Computed values

Calculations on the reaction SiH3Cl(g) → SiH2Cl* + H* (dissociative adsorption) at the two atoms of the upper terrace's last dimer (bare Si and bare Si) on clean silicon (001) 2×1 surface with SB steps of the rebonded type (4.73 nm² supercell) with rev-vdW-DF2//r2SCAN+rVV10 (remark: not checked against measurements; the steps were kept buckled, though a level form with spins is lower in some methods) yield an energy of adsorption before reaction, with negative values for bound states of -0.38 eV and an E_rxn (product vs. separated reactants) of -1.97 eV. Calculations on gaseous CHF2CF2CHF2 (name: 1,1,2,2,3,3-hexafluoropropane) with binary-encounter-Bethe (BEB) theory on Hartree-Fock orbitals with an ωB97M-V threshold (remark: not checked against measurements; its ionization threshold is unsure) yield a total electron-impact ionization cross section Q_ion(15 eV) of 0.118 Å², a total electron-impact ionization cross section Q_ion(20 eV) of 0.691 Å², a total electron-impact ionization cross section Q_ion(30 eV) of 3.53 Å², a total electron-impact ionization cross section Q_ion(50 eV) of 7.36 Å², a total electron-impact ionization cross section Q_ion(70 eV) of 9.15 Å² and a total electron-impact ionization cross section Q_ion(100 eV) of 10.1 Å². With harmonic transition-state theory on RPBE//rev-vdW-DF2, we obtain for the elementary step CH₃C(C)C* + * → CH₂C(C)C* + H* on Ru(101̄5) a base-10 logarithm of the forward reaction rate constant in s⁻¹ at 200 °C of 6.2, a base-10 logarithm of the forward reaction rate constant in s⁻¹ at 300 °C of 7.3, a base-10 logarithm of the forward reaction rate constant in s⁻¹ at 400 °C of 8.1 and a log10 of the reverse rate coefficient in s⁻¹ per surface site at 300 °C, for unit coverages of the reacting species of 6.8. With r2SCAN molecular dynamics, we obtain for the recoil ejection of GeH from the surface of (2×1)-reconstructed Si₀.₅Ge₀.₅(100) surface with every dimer atom capped by a single H (kick along the outward normal to the group GeH as a whole, which has 2 Ge-Ge and 1 Ge-Si bonds to the surface and whose Ge lies 1.45 Å below the highest atom, 1.22 nm² cell at 0 K, one trajectory after a recoil of 8.735 eV) an atomic-sphere magnetic moment of the GeH group at t = 10.65 fs of 0.00 Bohr magnetons, an atomic-sphere magnetic moment of the GeH group at t = 22.46 fs of 0.00 Bohr magnetons, an atomic-sphere magnetic moment of the GeH group at t = 36.44 fs of 0.00 Bohr magnetons, an atomic-sphere magnetic moment of the GeH group at t = 52.53 fs of 0.02 Bohr magnetons, an atomic-sphere magnetic moment of the GeH group at t = 72.01 fs of 0.08 Bohr magnetons and an atomic-sphere magnetic moment of the GeH group at t = 93.03 fs of 0.00 Bohr magnetons. Calculations on the gas-phase ion-pair formation e⁻ + Zn(NHtBu) → Zn⁺ + NHtBu⁻ + e⁻ with CCSD(T)//ωB97X-D3(BJ) (remark: not checked against measurements) yield a thermochemical threshold Eth(0 K) of 9.51 eV. Calculations on a C atom (bonded to H, 2 C and Zr; one of 5 alike) of intact adsorbed ZrCp(NMe2)3 on O-covered Mo(110) (0.50 ML, threefold sites, 2×1) (coverage = 0.89/nm2) with RPBE ΔSCF on r2SCAN+rVV10 geometries (remark: its lab check passed, but had no case like this; at best metastable, as a reacted form is lower; a charge-transfer final state, so the main line may lie higher) yield a C 1s binding energy (referenced to the Fermi level, calibrated to one measured line) of 284.85 eV. Calculations on the tantalum interstitial in W₂N (I4₁/amd) with optB86b-vdW on r2SCAN geometries (remark: not checked against measurements; the host's order may not be its lowest; it pushes an atom of W off its site) yield an E_sol(Ta) vs. bulk Ta of 7.37 eV. Calculations on the gas-phase dissociation Ti(SiH3)(OMe)3 → Ti(SiH3)(OMe)2 + OCH3 with ωB97M-V//ωB97X-D3(BJ) (remark: not checked against measurements) yield a BDE(0 K) of 4.19 eV. With CCSD(T)//PBE0-D3(BJ), we obtain for the gas-phase reaction TiF4 → TiF3 + F a reaction enthalpy at 298 K of 552.2 kJ mol⁻¹. Calculations on SiH(NMe2)3 adsorbed on amorphous Al2O3 with 7.2 F per nm² (coverage 0.90 per nm², intact) with ωB97M-V//r2SCAN+rVV10 (remark: not checked against measurements; one small patch, and a learned potential made the glass; the surface is metastable, as it has a lower form) yield an energy of adsorption, negative when adsorption is favorable of -2.05 eV. With ωB97X-D3(BJ), we obtain for gaseous WF2Cl4 (name: tetrachlorodifluorotungsten) a ZPVE of 0.283 eV, a lowest harmonic vibrational wavenumber of 83 cm⁻¹ and a harmonic wavenumber of the highest-frequency mode of 700 cm⁻¹. With DFT-LDA, we obtain for perovskite SrTiO3 with 1 Mg for Ti and 2 La for Sr in 8 formula units (lowest arrangement found, stress-free, space group P1, pseudocubic axes a ≤ b ≤ c) (remark: not checked against measurements; functionals disagree on how polar it is; the cell is polar, so this may be a frozen ferroelectric's response; omits the quantum motion that keeps real SrTiO3 non-polar; includes local shifts around the defects) an ionic polarisation using formal charges of 5.4 μC/cm². With r2SCAN meta-GGA, we obtain for an O atom (bonded to 2 In and 1 Zn; 3.36 Å from the defect) at interstitial H (charge -1; as H on metal; nearest metals Ga at 1.7 Å, In at 1.9 Å, Zn at 2.2 Å, Ga at 3.0 Å and In at 3.4 Å) in a-In–Ga–Zn–O with cation ratio In:Ga:Zn = 3:1:2 (remark: not checked against measurements; a learned potential made the glass; the structure isn't a minimum in HSE06; usually not the lowest form at this charge; without the cell's charged background, about 0.2 eV higher per unit of positive charge; with the core hole its sign may differ) an initial-state O 1s core-level shift (CLS) from the mean O binding energy in the defect-free film of -0.05 eV and an O 1s binding energy shift without final-state effects, relative to the same atom in the absence of the defect of 0.14 eV. With HSE06 hybrid DFT, we obtain for F on Se's site in α-GeSe (Pnma) a nearest-neighbor F-Ge distance (charge state +1) of 2.01 angstrom, an off-centre displacement of the F atom at charge +1 of 0.80 angstrom, a nearest-neighbor F-Ge distance (charge state -1) of 1.83 angstrom and an off-centre displacement of the F atom at charge -1 of 1.10 angstrom. With ωB97M-V//r2SCAN+rVV10 with a CCSD(T) cluster correction, we obtain for the reaction O-H* + O-SiH2(NEt2)* → (O)2SiH2* + HNEt2 (later ligand exchange; following O-H* + SiH2(NEt2)2 → O-SiH2(NEt2)* + HNEt2; the grafted Si is bonded to one O of the surface) on OH-terminated amorphous SiO₂ (4.1 OH/nm²) (1.45 nm² supercell) (remark: not checked against measurements; may be largely strain; one patch of a glass that a learned potential made) an energy change of reaction, final state = separated products of 0.21 eV, a ΔE_rxn (adsorbed products, before desorption) of -0.38 eV and a desorption energy E_des (gaseous product) of 0.59 eV. With ωB97M-V//PBE0-D3(BJ), we obtain for the gas-phase reaction Ti(N(CH3)2)3Cp → Ti(CH3NCH2)(N(CH3)2)Cp + HN(CH3)2 (remark: this method missed its lab check on main-group barriers; the saddle lies below the separated products) a ΔH‡_298 (single step) of 121.8 kJ mol⁻¹.